Computed values

compound; symmetry; system; theory; remark; volume per atom [Å³ per atom]
TaTiPtSe6; Cm; at 0.5 GPa; rev-vdW-DF2; doubtful: this method may have relaxed the cell to another structure than the given one; 21.6
HfAuSiAs; #129; -; MACE-MPA-0 (machine-learned potential); -; 17.7
Al5As3Se3; #25; at 0.5 GPa; SevenNet-0 (machine-learned potential); -; 24.3
MgHg2ZnTe4; #160; R3m order with 40% unlike pairs; HSE; -; 33.3